Calculations on Pb5Zr3Ti2O15 (Cm) (+1% uniaxial strain along [100]) with DFT-PBEsol yield a lattice constant a of 17.41 Å, a lattice constant b of 5.720 Å, a lattice constant c of 7.140 Å, a density of 8.017 g/cm³, a mean distance to the nearest neighbour of 2.054 Å and a shortest distance from Pb to its first shell of neighbours of 2.406 Å.

With PET-OMAD-S (machine-learned potential), we obtain for ordered Sn<sub>0.2</sub>Si<sub>0.8</sub>C (I-4m2) a lowest optical phonon at the zone centre (negative if imaginary) of 135.2 cm⁻¹.

Calculations on Fe6CoNi (Amm2) with EAM (force field) (remark: without LO-TO splitting) yield a top optical phonon of 315 cm-1.

Calculations on Ca<sub>2</sub>RuH<sub>6</sub> (Fm-3m) with DFT-PBE yield a shear modulus (Hill average) of 41.15 GPa, a Young's modulus (Hill average) of 99.61 GPa, an elastic constant C11 of 123.0 GPa, an elastic constant C12 of 24.50 GPa and an elastic constant C44 of 36.49 GPa.